Simulation summary

Q: What does r²SCAN+rVV10 give for an isolated C atom on free-standing pristine single-layer 1H-WS2 (saddle-point configuration for penetration) (remark: the top is a crossing of two spin states, not a saddle)?
A: The sheet distortion energy ΔE_dist is 0.23 eV, the total magnetic moment is 0.00 Bohr magnetons, the largest antiparallel local magnetic moment (magnitude, within the PAW sphere) is 0.15 Bohr magnetons and the max. local moment magnitude (PAW sphere) is 0.16 Bohr magnetons.

Q: What does DFT-r2SCAN give for an O atom (bonded to 3 Ga; 3.64 Å from the defect) at an O vacancy (charge +2; the missing O was bonded to 1 In and 2 Zn; nearest metals Zn at 2.0 Å, In at 2.0 Å, Zn at 2.1 Å, Ga at 3.5 Å and In at 3.7 Å) in amorphous In-Ga-Zn oxide (In:Ga:Zn = 1:2:1) (remark: not checked against measurements; a learned potential made the glass; includes a lasting rearrangement of the glass; without the cell's charged background, about 0.2 eV higher per unit of positive charge; with the core hole its sign may differ)?
A: The initial-state O 1s core-level binding energy shift relative to the O average in the defect-free film is 0.28 eV and the initial-state O 1s core-level shift (CLS) from the same atom's binding energy in the pristine structure is 0.19 eV.

Q: What does rev-vdW-DF2 with spin-orbit coupling give for a bilayer of GaSe-type GaInSe2 (Se-Ga-In-Se from the bottom) in AbbA BaaB stacking (sites labeled bottom to top, uppercase for anions and lowercase for cations) (remark: not checked against measurements)?
A: The VBM relative to the vacuum level above (at 0.19 of the way from Γ to K) is -5.927 eV, the layer 1 contribution to the VBM (layers counted from the bottom) is 37 %, the layer 2 contribution to the VBM (layers counted from the bottom) is 63 %, the energy of the conduction band bottom at the zone centre with the top-side vacuum level set to zero is -5.014 eV, the wavefunction weight on layer 1 from the bottom at the conduction band edge E_c is 61 % and the wavefunction weight on layer 2 from the bottom at the conduction band edge E_c is 39 %.

Task: estimate the DFT (LDA) result for antipolar orthorhombic (Pbca) Hf0.5Zr0.5O2 with Zn on 3.12% of the cation sites and compensating vacancies on 1.56% of the O sites (clamped to the polar phase's (111) plane at 0% biaxial strain, in its own lowest orientation, one quasi-random Zr16Hf15ZnO63 cell) (remark: not checked against measurements).
Answer: shortest edge length of the pseudo-cubic unit cell 4.979 Å, b_pc (a_pc ≤ b_pc ≤ c_pc) 5.027 Å and largest pseudocubic lattice parameter 5.197 Å

Q: What does r²SCAN-D4//ωB97X-D3(BJ) give for the protolytic elimination of HCl from ZrCl3I + HI to form ZrCl2I2 in the gas phase (remark: the same calculation in ωB97M-V missed its lab check on activation energies)?
A: The enthalpy barrier at 298 K with respect to the free reactants on the singlet potential energy surface is 21.2 kJ mol⁻¹.

Q: What does TASK on r²SCAN+rVV10 geometries give for I-substituted 2H-WS2 (P63/mmc, 1% of S replaced, N_I = 3.7×10²⁰ cm⁻³) (bulk layered material, ordered neutral dopants, lattice constants fixed at pristine r2SCAN+rVV10 values, SOC neglected) (remark: not checked against measurements; its carriers are neither clearly free nor bound)?
A: The undoped-host energy of the conduction valley 0.25 of the way from K toward H, measured from the CBM is 0.022 eV.

Q: What does r²SCAN with semicore states give for an In atom (bonded to 5 O at 2.05 to 2.47 Å) in indium zinc oxide (amorphous, 5 In per 1 Zn) (defect-free, melt-quenched sample 7) (remark: such values missed their lab check, which had only other elements; a learned potential made the glass)?
A: The quadrupole coupling constant C_Q of ¹¹⁵In is 287 MHz.

Q: What does HSE06 ΔSCF on r²SCAN+rVV10 geometries give for a Si atom (bonded to 3 C and Cl) of intact adsorbed SiMe3Cl on bare GaN(10-10) (coverage 1.01 per nm²) (remark: its lab check passed, but had no case like this; at best metastable, as a reacted form is lower)?
A: The Si 2p3/2 binding energy (referenced to the vacuum level of the adsorbate-free surface, calibrated to one measured line) is 106.85 eV.

Q: What does r²SCAN+rVV10 give for the band of the Si-O stretch of O bonded to Hf and Si (one mode per cell) at the reacting site before the step O-H* + (O)2Hf(NEtMe)2* → (O)3Hf(NEtMe)* + HNEtMe (earlier: Hf(NEtMe)4 binds at O-H and loses NEtMe as HNEtMe, then the grafted group loses NEtMe as HNEtMe to another O-H) on a-SiO2 with 4.1 surface OH sites per nm² (supercell cross-section 1.5 nm²) (remark: one small patch, and a learned potential made the glass)?
A: The mean length of the bonds involved in the stretch is 1.611 Å, the Cartesian force constant of the bonded pair projected onto the bond axis is 26.2 eV/Å² and the participation of the named motion in the band is 75 %.

Task: estimate the r²SCAN ΔSCF result for an In atom (neighbours O at 2.05, 2.07, 2.08, 2.13 and 2.24 Å; nearest metal Ga at 3.09 Å) in amorphous In-Ga-Zn oxide (In:Ga:Zn = 3:1:1) (defect-free, quenched sample 8) (remark: not checked against measurements; a learned potential made the glass).
Answer: ΔBE(In 3d) relative to the In mean in the defect-free film -0.04 eV

Q: What does BEEF-vdW on rescaled rev-vdW-DF2 geometries give for F out-diffusion at the Si-terminated hexagonal MoSi2(10-11) surface (surface coverage of 9.8 F atoms per nm², 7 per supercell, most weakly adsorbed atom going from its most favorable site no deeper than 2.15 Å to its most favorable surface site, the rest left on the surface) (remark: not checked against measurements; a whole plane shifted sideways, so it may depend on the slab's size; the saddle leads to a state with another adatom moved; not the effective barrier, as the route passes a lower minimum that would trap the atom)?
A: The energy of the saddle point relative to the starting site, without zero-point energy is 0.05 eV.

Q: What does ωB97X-D3(BJ) give for an intermediate of the gas-phase ligand exchange Ni(EtCp)2 + Al(CH3)3 → Ni(EtCp)(CH3) + Al(EtCp)(CH3)2 (triplet electronic state, with both the bonds the reaction breaks and those it forms)?
A: The entropy minus the summed entropies of the isolated reactants, all at 1 bar and 298 K is -200.7 J/(mol K), the length of the additional Ni-Al bond between the two reactants is 2.75 Å, the Mayer bond order of the additional Ni–Al bond between the two reactants is 0.15, the net charge of the first reactant fragment from Hirshfeld population analysis is 0.17 e and the net spin population on the first reactant fragment is 1.93.

Q: What does DD-r²SCAN give for v_O–Cl_O in Cu2O (Pn-3m, cubic) (global-minimum configuration found for each charge state) (remark: the supercell may bias an open shell's anisotropy; not checked against measurements)?
A: The P_min (q = 0), lowest principal value of the elastic dipole tensor P_ij (P > 0 for expansion) is -12.2 eV, the second-largest principal component of the elastic dipole tensor for charge state 0 (positive if the defect expands the lattice) is -11.1 eV and the largest eigenvalue of the defect force-dipole tensor at charge 0 (positive when the defect expands the lattice) is -2.9 eV.

Q: What does RPBE//r²SCAN+rVV10 give for the reaction OH(surface) + 1/2 Br2(g) → Br(surface) + 1/2 O2(g) + 1/2 H2(g) on hydroxylated MgO(111) surface (13.1 bridging OH per nm²) after substitution of 3.3 OH per nm² with Br (0.92 nm^2 surface supercell) (remark: not checked against measurements)?
A: The mean energy of reaction for building up this coverage from zero is 1.93 eV.

Q: What does r²SCAN+rVV10 give for Rh_2 cluster on the bare TiSi2(001) surface of the C54 phase (most stable isomer identified, with any surface reaction) (remark: this method missed its lab check; may include a change of the surface itself; it reacts with the surface, and a lower structure may well be missing; the thin slab distorts; the surface is metastable, as it has a lower form)?
A: The energy per atom to break the cluster up completely into isolated adatoms on the surface is -0.05 eV, the energy per atom above the bulk-metal reference is -1.90 eV and the average binding energy per atom of the supported cluster, free-atom reference (positive = bound) is 7.69 eV.

Task: estimate the HSE06 ΔSCF on r²SCAN geometries result for gallium zinc oxide (amorphous, 1 Ga per 2 Zn) (defect-free) (remark: such values missed their lab check; a learned potential made the glass).
Answer: highest value over 7 quenched samples of the change in the mean O 1s less Zn 2p binding-energy difference relative to crystalline ZnO -0.07 eV and 1-sigma scatter of the change in the average XPS binding energy difference O 1s − Zn 2p (7 quenched samples) 0.09 eV

Q: What does DFT-r2SCAN give for N_O–Mg_In in c-In2O3 (charge +2, C1 symmetry, local vibrational mode: the 2nd highest of 2, in a phonon gap) (remark: may lie within the host's longitudinal optical band)?
A: The fraction of the mode's kinetic energy localized on the defect's N atom is 0.45, the fraction of the mode's kinetic energy on one O atom 1.26 Å from the defect N atom is 0.10, the fraction of the mode's kinetic energy on one O atom 1.99 Å from the defect Mg atom is 0.05, the fraction of the mode's kinetic energy localized on the defect's Mg atom is 0.03 and the angle between ⟨100⟩ and the displacement of the defect N atom is 12 deg.

Q: What does DFT-r2SCAN give for C on O's site with added H near the interface of amorphous Al2O3 on amorphous In3GaZn2O8 (2.3 Å into the amorphous In3GaZn2O8 from interface 1) (remark: one site in one model; one charge is only metastable; includes a wider rearrangement of the stack; its depth differs with its charge; the same calculation in HSE06 missed its lab check)?
A: The +3/+2 trap level above the valence band edge of amorphous In3GaZn2O8 is 3.18 eV.

Q: What does rev-vdW-DF2 give for the reaction Ir(cod)(Cp)* → Ir(Cp)* + cod* on Ir(211) precovered with 7.7 O per nm² (1.82 nm² cell, cod: 1,5-cyclooctadiene) (remark: this method missed its lab check on clean surfaces' barriers; any barrier to entering the layer is left out)?
A: The E_TS − E(gas-phase reactant) is -0.24 eV.

Q: What does r²SCAN on HSE06 geometries give for C on O's site next to Y on Hf's site in monoclinic HfO2 (P21/c) (charge 0, spin 1/2, on the O site with 3 Hf at a mean 2.08 Å, about C1 symmetry, nucleus: Y with 6 O at 2.16 to 2.35 Å and 1 C at 2.83 Å, part of the defect, 2.83 Å from the atom with the most spin) (remark: the isotropic part lacks core polarization)?
A: The isotropic HFCC of ⁸⁹Y is 2.94 MHz and the A_dip(⁸⁹Y) (A∥ = A_iso + 2A_dip) is -0.27 MHz.

Q: What does DFT-r2SCAN give for the point defect K_Ir in IrSi (Pnma, orthorhombic)?
A: The Bader charge on K is 0.57 e, the K magnetic moment is 0 Bohr magnetons, the trace of the relaxation volume tensor is 15.9 Å^3, the shortest K-Si interatomic distance is 2.69 Å and the shortest K-Ir interatomic distance is 2.89 Å.

Task: estimate the rev-vdW-DF2//r²SCAN+rVV10 result for the reaction NH3(g) → N(surface) + 3/2 H2(g) on initially bare Al(100), after adsorbing 9.4 N per nm² (1.27 nm² cell) (remark: r2SCAN+rVV10 missed its lab check; a rebuilt layer, which a real surface needn't reach).
Answer: mean energy of reaction for building up this coverage from zero -1.17 eV

Task: estimate the r²SCAN on HSE06 geometries result for Mg_C–Be_C in C (Fd-3m, cubic) (charge +1, spin 1/2, about Cs symmetry, nucleus: C with 3 C at 1.47 to 1.51 Å and 1 Mg at 2.06 Å, 2.84 Å from the atom with the most spin).
Answer: ∫(ρ↑ − ρ↓) dV over the atom's Voronoi cell -0.031 electrons

Q: What does r²SCAN with HSE06 band edges give for the point defect Nb_Al in B3 AlP (remark: less sure for a partly filled d or f shell)?
A: The transition level ε(1+/2+) measured from the VBM is 0.51 eV, the transition level ε(1+/2+) measured down from the CBM is 1.78 eV, the transition level ε(0/1+) measured from the VBM is 1.10 eV and the transition level ε(0/1+) measured down from the CBM is 1.18 eV.

Q: What does DFT-HSE06 give for F on O's site next to Mg on Al's site in θ-Al2O3 (C2/m) (charge -1, spin 1/2, on the O site with 3 Al at a mean 1.83 Å and the Al site with 6 O at a mean 1.93 Å, about C1 symmetry, nucleus: O with 2 Al at 1.74 to 1.79 Å and 1 Mg at 1.99 Å, 3.46 Å from the atom with the most spin) (remark: this charge is never the stable one)?
A: The isotropic part of the ¹⁷O hyperfine tensor is -76.8 MHz, the axial component of the ¹⁷O hyperfine tensor, (A∥ − A_iso)/2 is -5.58 MHz, the ¹⁷O quadrupolar coupling constant C_Q is -2.09 MHz, the η_Q is 0.52, the ∫(ρ↑ − ρ↓) dV over the atom's Voronoi cell is 0.054 electrons and the s-projected spin magnetization within the atom's PAW sphere is 0.008 electrons.

Q: What does DFT-HSE06 give for a Ga dangling bond (backed by two As and one O) with Si in place of the Ga near the interface of Al2O3 on Ga-terminated GaAs(001) (0.7 Å into the GaAs from interface 1, its upper cation-terminated (001) face against Al2O3) (remark: one site in one model; this method missed its lab check)?
A: The isotropic Si-29 hyperfine coupling constant of the atom with the largest spin density, charge state +1 is -586.4 MHz.

Q: What does r²SCAN+rVV10 give for a bilayer of WSiGeN4 (N-Si-N-W-N-Ge-N from the bottom) on WSi2N4 in AbBcBbA BaAcAaB stacking (sites labeled bottom to top, uppercase for anions and lowercase for cations, strained to the same lattice parameter) (remark: not checked against measurements)?
A: The zone-center VBM energy with the top-side vacuum level set to zero is -5.636 eV, the layer 1 contribution to the VBM (layers counted from the bottom) is 52 %, the layer 2 contribution to the VBM (layers counted from the bottom) is 48 %, the K-point conduction-band minimum (CBM) measured from the upper-surface vacuum level is -3.656 eV, the wavefunction weight on layer 1 from the bottom at the conduction band edge E_c is 0.00 % and the wavefunction weight on layer 2 from the bottom at the conduction band edge E_c is 100 %.

Q: What does DFT-r2SCAN give for Zn grain-boundary diffusion in the (10-11)[1-210] symmetric tilt GB of HCP Ru (remark: this method missed its lab check)?
A: The diffusion activation energy along [1-210], including any defect formation is 3.80 eV, the diffusion activation energy along [10-1-2], including any defect formation is 4.47 eV, the activation energy difference relative to bulk diffusion, along the easiest direction is -0.91 eV and the lowest grain-boundary diffusion activation energy relative to bulk, including the segregation energy is -1.46 eV.

Task: estimate the r²SCAN+rVV10 result for the band of the O-H stretch of OH bonded to Ga (one mode per cell) at the reacting site before the step O-SiH2(NEt2)* + H2O → O-SiH2(OH)* + HNEt2 (earlier: SiH2(NEt2)2 binds at O-H and loses NEt2 as HNEt2) on a-InGaZnO4 with 6.9 surface OH sites per nm² (supercell cross-section 1.2 nm²) (remark: not checked against measurements; one small patch, and a learned potential made the glass).
Answer: IR intensity per cell with the field normal to the surface 2.2 km/mol

Task: estimate the ωB97M-V/SMD//B3LYP-D4 result for the aqueous SiF3-NHBH2 + OH⁻ reaction (Si–N cleavage, SiBN cluster model) (3 extra explicit H2O, [etchant] = 1 M, associative pathway) (remark: this method missed its lab check).
Answer: reactant-complex free energy at 25 °C, referenced to the free reactants 25.3 kJ mol⁻¹, activation free energy ΔG‡ from the isolated reactants to TS1 at 25 °C (H transfer with formation of the Si-O bond) 35.2 kJ mol⁻¹, Gibbs free energy of the intermediate (adduct) relative to the separated reactants at 25 °C -75.4 kJ mol⁻¹, Gibbs free energy of TS2 (Si–N bond cleavage with 2 H transfers) relative to the separated reactants at 25 °C 23.4 kJ mol⁻¹ and Gibbs free energy of the product complex relative to the separated reactants at 25 °C -122.1 kJ mol⁻¹

Task: estimate the r²SCAN with a full core hole result for an O atom (neighbours Ga at 1.85 Å (which has 5 O), Ga at 1.85 Å (4 O), Ga at 1.98 Å (5 O)) in amorphous In-Ga oxide (In:Ga = 1:2) (defect-free, quenched sample 2, 1 eV broadening, energy scale calibrated to ZnO's measured peak) (remark: such values missed their lab check; a learned potential made the glass).
Answer: photon energy at which the O K-edge absorption cross section first reaches 0.25 Mb 532.85 eV, O K-edge absorption centroid position in the 528–548 eV window 538.73 eV, energy of the 1st of 3 peaks in the oxygen K-edge X-ray absorption spectrum 535.0 eV, energy of the 2nd of 3 peaks in the O K-edge XANES 537.1 eV and energy position of peak 3 of 3 in the O K-edge absorption spectrum 540.5 eV

Q: What does r²SCAN on HSE06 geometries give for N on O's site next to N on O's site in alpha-quartz GeO2 (P3121) (charge +1, spin 1/2, about C1 symmetry, nucleus: N with 1 N at 1.35 Å and 2 Ge at 1.92 to 1.96 Å, part of the defect, 1.35 Å from the atom with the most spin) (remark: in a test radical the isotropic part was over 25% off the all-electron value)?
A: The ¹⁴N isotropic hyperfine coupling constant is 36.0 MHz and the ¹⁴N dipolar HFCC A_dip (A∥ = A_iso + 2A_dip) is 23.9 MHz.